Calculated properties

Compound, Space group, Case, Theory, Remark, Result
zinc-blende gallium monoarsenide, -, "H on the As site, off-centre H configuration, q = +2, n_def = 1 × 10^20 cm^-3, phonon–electron scattering omitted", PBEsol (partly with r2SCAN force constants) + T-matrix and Boltzmann transport, "the same calculation in r2SCAN missed its lab check on dopants that give free carriers; rough, as an atom is too loosely held to be harmonic", average phonon-defect scattering rate at 0.5 THz due to the mass difference only 0.015 ns⁻¹; average phonon-defect scattering rate at 1 THz due to the mass difference only 0.25 ns⁻¹; average phonon-defect scattering rate at 1.5 THz due to the mass difference only 1.5 ns⁻¹; average phonon-defect scattering rate at 2 THz due to the mass difference only 7.2 ns⁻¹; average phonon-defect scattering rate at 3 THz due to the mass difference only 32 ns⁻¹; average phonon-defect scattering rate at 4 THz due to the mass difference only 10 ns⁻¹
zinc-blende BP, F-43m, "O on P's site, charge +1, no free-carrier scattering, 1e20 defects/cm³", HSE06 (partly with r2SCAN force constants) + T-matrix and Boltzmann transport, the same calculation in r2SCAN missed its lab check on dopants that give free carriers, average phonon-defect scattering rate at 1.5 THz due to the mass difference only 0.0077 ns⁻¹; average phonon-defect scattering rate at 2 THz due to the mass difference only 0.024 ns⁻¹; average phonon-defect scattering rate at 3 THz due to the mass difference only 0.13 ns⁻¹; average phonon-defect scattering rate at 4 THz due to the mass difference only 0.41 ns⁻¹; average phonon-defect scattering rate at 6 THz due to the mass difference only 2.5 ns⁻¹; average phonon-defect scattering rate at 8 THz due to the mass difference only 12 ns⁻¹
wurtzite beryllium monoxide, "P6_3mc, hexagonal", "P on the Be site, charge state +3, free-carrier scattering neglected, defect concentration 1 × 10²⁰ cm⁻³", HSE06 (partly with r2SCAN force constants) + T-matrix and Boltzmann transport, "the same calculation in r2SCAN missed its lab check on dopants that give free carriers; from a small supercell, whose images affect the defect strongly; the force constants are rough", average phonon-defect scattering rate at 3 THz due to the mass difference only 0.33 ns⁻¹; average phonon-defect scattering rate at 4 THz due to the mass difference only 1.2 ns⁻¹; average phonon-defect scattering rate at 6 THz due to the mass difference only 11 ns⁻¹; average phonon-defect scattering rate at 8 THz due to the mass difference only 82 ns⁻¹; average phonon-defect scattering rate at 12 THz due to the mass difference only 53 ns⁻¹; average phonon-defect scattering rate at 16 THz due to the mass difference only 77 ns⁻¹
4H-carborundum, -, "Co on the Si site, polytype 4H, Si h-site, defect charge -2, spin 2S = 3, no carrier-phonon scattering, N_def = 1×10²⁰ cm⁻³", PBEsol (partly with r2SCAN force constants) + T-matrix and Boltzmann transport, "the same calculation in r2SCAN missed its lab check on dopants that give free carriers; leaves out scattering by the defect's spin or reorientation; from a small supercell, whose images affect the defect strongly", average phonon-defect scattering rate at 2 THz due to the mass difference only 0.11 ns⁻¹; average phonon-defect scattering rate at 3 THz due to the mass difference only 0.66 ns⁻¹; average phonon-defect scattering rate at 4 THz due to the mass difference only 2.8 ns⁻¹; average phonon-defect scattering rate at 6 THz due to the mass difference only 42 ns⁻¹; average phonon-defect scattering rate at 8 THz due to the mass difference only 90 ns⁻¹; average phonon-defect scattering rate at 12 THz due to the mass difference only 43 ns⁻¹
m-hafnium(IV) oxide, -, "C on the Hf site, q = -4, C relaxed off-site to a vacancy–interstitial-like geometry, no electron–phonon scattering, defect density 1e20 cm⁻³", PBEsol (partly with r2SCAN force constants) + T-matrix and Boltzmann transport, the same calculation in r2SCAN missed its lab check on dopants that give free carriers; the host's anharmonic force constants fit less well than usual, average phonon-defect scattering rate at 1.5 THz due to the mass difference only 0.90 ns⁻¹; average phonon-defect scattering rate at 2 THz due to the mass difference only 2.7 ns⁻¹; average phonon-defect scattering rate at 3 THz due to the mass difference only 14 ns⁻¹; average phonon-defect scattering rate at 4 THz due to the mass difference only 39 ns⁻¹; average phonon-defect scattering rate at 6 THz due to the mass difference only 52 ns⁻¹; average phonon-defect scattering rate at 8 THz due to the mass difference only 16 ns⁻¹
cubic BAs, F-43m, "Sb on B's site, charge +1, 1 unpaired electron, no free-carrier scattering, 1e20 defects/cm³", r2SCAN + T-matrix and Boltzmann transport, this method missed its lab check on dopants that give free carriers; leaves out scattering by the defect's spin or reorientation, average phonon-defect scattering rate at 1.5 THz due to the mass difference only 0.64 ns⁻¹; average phonon-defect scattering rate at 2 THz due to the mass difference only 2.7 ns⁻¹; average phonon-defect scattering rate at 3 THz due to the mass difference only 39 ns⁻¹; average phonon-defect scattering rate at 4 THz due to the mass difference only 130 ns⁻¹; average phonon-defect scattering rate at 6 THz due to the mass difference only 36 ns⁻¹; average phonon-defect scattering rate at 8 THz due to the mass difference only 52 ns⁻¹
wurtzite AlN, P63mc, "H on N's site, charge +2, no free-carrier scattering, 1e20 defects/cm³", HSE06 (partly with r2SCAN force constants) + T-matrix and Boltzmann transport, the same calculation in r2SCAN missed its lab check on dopants that give free carriers, average phonon-defect scattering rate at 2 THz due to the mass difference only 0.025 ns⁻¹; average phonon-defect scattering rate at 3 THz due to the mass difference only 0.12 ns⁻¹; average phonon-defect scattering rate at 4 THz due to the mass difference only 0.35 ns⁻¹; average phonon-defect scattering rate at 6 THz due to the mass difference only 1.6 ns⁻¹; average phonon-defect scattering rate at 8 THz due to the mass difference only 7.4 ns⁻¹; average phonon-defect scattering rate at 12 THz due to the mass difference only 5.7 ns⁻¹
c-boron nitride, -, "Ta on the B site, charge state 0, 2 unpaired spins, defect concentration 1e20 cm⁻³", r2SCAN + T-matrix and Boltzmann transport, this method missed its lab check; leaves out scattering by the defect's spin or reorientation, average phonon-defect scattering rate at 3 THz due to the mass difference only 8.9 ns⁻¹; average phonon-defect scattering rate at 4 THz due to the mass difference only 76 ns⁻¹; average phonon-defect scattering rate at 6 THz due to the mass difference only 590 ns⁻¹; average phonon-defect scattering rate at 8 THz due to the mass difference only 110 ns⁻¹; average phonon-defect scattering rate at 12 THz due to the mass difference only 55 ns⁻¹; average phonon-defect scattering rate at 16 THz due to the mass difference only 54 ns⁻¹
MgO, Fm-3m, "V on Mg's site, neutral, 3 unpaired electrons, 1e20 defects/cm³", HSE06 (partly with r2SCAN force constants) + T-matrix and Boltzmann transport, the same calculation in r2SCAN missed its lab check; leaves out scattering by the defect's spin or reorientation, average phonon-defect scattering rate at 2 THz due to the mass difference only 0.13 ns⁻¹; average phonon-defect scattering rate at 3 THz due to the mass difference only 0.83 ns⁻¹; average phonon-defect scattering rate at 4 THz due to the mass difference only 3.9 ns⁻¹; average phonon-defect scattering rate at 6 THz due to the mass difference only 79 ns⁻¹; average phonon-defect scattering rate at 8 THz due to the mass difference only 45 ns⁻¹; average phonon-defect scattering rate at 12 THz due to the mass difference only 16 ns⁻¹
wurtzite zinc monoxide, -, "P on the O site, charge 0, 1 unpaired e⁻, defect conc. 1E20/cm³", r2SCAN + T-matrix and Boltzmann transport, this method missed its lab check; leaves out scattering by the defect's spin or reorientation; the change in the bonds probably reaches beyond the atoms calculated, average phonon-defect scattering rate at 1.5 THz due to the mass difference only 0.044 ns⁻¹; average phonon-defect scattering rate at 2 THz due to the mass difference only 0.15 ns⁻¹; average phonon-defect scattering rate at 3 THz due to the mass difference only 1.1 ns⁻¹; average phonon-defect scattering rate at 4 THz due to the mass difference only 0.86 ns⁻¹
monoclinic gallium sesquioxide, -, "B on the Ga site, neutral, B off-center at the tetrahedral Ga site, defect concentration 1 × 10²⁰ cm⁻³", r2SCAN + T-matrix and Boltzmann transport, this method missed its lab check, average phonon-defect scattering rate at 1.5 THz due to the mass difference only 0.26 ns⁻¹; average phonon-defect scattering rate at 2 THz due to the mass difference only 0.90 ns⁻¹; average phonon-defect scattering rate at 3 THz due to the mass difference only 3.9 ns⁻¹; average phonon-defect scattering rate at 4 THz due to the mass difference only 16 ns⁻¹; average phonon-defect scattering rate at 6 THz due to the mass difference only 45 ns⁻¹
wurtzite gallium mononitride, "P6_3mc, hexagonal", "Pb on the Ga site, charge state +1, free-carrier scattering neglected, defect concentration 1 × 10²⁰ cm⁻³", r2SCAN + T-matrix and Boltzmann transport, this method missed its lab check on dopants that give free carriers, average phonon-defect scattering rate at 1 THz due to the mass difference only 0.21 ns⁻¹; average phonon-defect scattering rate at 1.5 THz due to the mass difference only 1.3 ns⁻¹; average phonon-defect scattering rate at 2 THz due to the mass difference only 6.5 ns⁻¹; average phonon-defect scattering rate at 3 THz due to the mass difference only 140 ns⁻¹; average phonon-defect scattering rate at 4 THz due to the mass difference only 70 ns⁻¹; average phonon-defect scattering rate at 6 THz due to the mass difference only 34 ns⁻¹